Calculated properties

With LAK ΔSCF on r2SCAN geometries, we obtain for an O atom (bonded to 1 B at 1.35 Å, 1 Zr at 1.97 Å and 1 Ti at 2.13 Å; bonded to the added B; 1.7 Å into the monoclinic ZrO2(010) from the electrode's outer plane) at interstitial B (1.2 Å outside the electrode's outer plane) in a stack of monoclinic ZrO₂(010) sandwiched between TiN(001) electrodes with an excess of 5.5 O atoms/nm² (remark: atoms' shifts narrowly missed their lab check; one small model of the interface; includes a wider rearrangement of the stack; the shift's zero is unsure by a few tenths of an eV) an O 1s binding energy minus its mean over atoms 3 to 5.5 Å from the metal in monoclinic ZrO₂(010) without the defect of 1.26 eV.

With r2SCAN-D4//ωB97X-D3(BJ), we obtain for gaseous CoOI2 (name: diiodooxocobalt) (remark: not checked against measurements; a ground state's spin is unsure; an electronic state is unsure; this method's vertical and adiabatic electronic energies are in an impossible order, so at least one is poor) an EA_adiab of 4.46 eV.